Within DFT (PBEsol), manganese replacing chromium (Mn(Cr)) (site 1 of 4) in KCr3S5 (space group C2/m, monoclinic) (1 out of 12) (remark: not the ground state; doubtful: it relaxed to a cell whose proportions differ from the given one's by over 8%) is found to have a total spin magnetic moment of the cell of 36.66 μB and a largest atomic spin magnetic moment of 3.483 μB.
Within DFT (r2SCAN), In substituting for Si in Sr3Fe3Si2NbO14 (space group P321) (1 in 6) (remark: not the ground state) is found to have a total spin magnetic moment of the cell of 44 μB and a largest atomic spin magnetic moment of 3.845 μB.
Within r2SCAN+rVV10, zirconium replacing lanthanum (Zr(La)) in NaLa2FeO6 (space group R-3, rhombohedral) (1 out of 6) is found to have a total spin magnetic moment of the cell of 8 μB and a largest atomic spin magnetic moment of 2.412 μB.
Within DFT (r2SCAN), a neutral O vacancy (4-fold site) in LiNi2IO6 (space group R3) (40-atom cell) is found to have a total spin magnetic moment of the cell of 0.000 μB and a largest atomic spin magnetic moment of 1.561 μB.
Within DFT (r2SCAN), bismuth replacing cadmium (Bi(Cd)) in CsGdCdSe3 (space group Cmcm, orthorhombic) (1 out of 6) (remark: doubtful) is found to have a total spin magnetic moment of the cell of 42 μB and a largest atomic spin magnetic moment of 7.014 μB.
A neutral vacant chlorine site (Va(Cl)) (site 3 of 3) in tantalum tetrachloride (space group C2/m, monoclinic) (40 atoms/cell) was studied in rVV10, where its total spin magnetic moment of the cell equals 0.981 μB and its largest atomic spin magnetic moment equals 0.233 μB.
Within r2SCAN+D3(BJ), a neutral vacant phosphorus site (Va(P)) (next to 1 Al and 3 Ga) in GaAl2P3 (space group P3m1, trigonal) (24 atoms/cell) (remark: doubtful: the moment doesn't fit the electron count, so bands are partly filled on this k-mesh) is found to have a total spin magnetic moment of the cell of 0.555 μB and a largest atomic spin magnetic moment of 0.045 μB.
Titanium replacing chromium (Ti(Cr)) in PdCr2Te4 (space group I41/amd, tetragonal) (1 out of 8) was studied in HSE12s, where its total spin magnetic moment of the cell equals 20.04 μB and its largest atomic spin magnetic moment equals 3.434 μB.